{"formula": "rutile VO2", "sg": "P42/mnm", "case": "Ta substituting for V, under +1.6% of biaxial strain in the (001) plane, 1 in 8", "xc": "WC", "electronic DOS in a window of about ±0.4 eV centered on the Fermi energy [states/eV per atom]": 0.440, "electron spin polarization in an energy window around EF [%]": 84.37, "net spin magnetic moment per cell [μ_B]": 7.998, "largest local spin magnetic moment μ_spin [μ_B]": 1.220}